compound	case	functional	distance from the Mn atom to its nearest neighbour, B (charge +2) [Å]	distance from the Mn atom to its nearest neighbour, B (charge +1) [Å]
cubic boron monoarsenide	manganese interstitial	r2SCAN meta-GGA	2.12	2.10